First-principles data

- ZrGe2O6 (P-31m): LDA (remark: doubtful) hole effective mass (harmonic mean over directions) 1.858 m₀
- In3AlP3Sb (R3m): r2SCAN+D3(BJ) hole effective mass (harmonic mean over directions) 0.196 m₀
- Cd2HgS2Te (I-4m2): r²SCAN hole effective mass (harmonic mean over directions) 0.180 m₀
- CdIn4Sb4Se (R3m): HSE06 (remark: doubtful: the gap is so narrow that the bands may be inverted) hole effective mass (harmonic mean over directions) 0.057 m₀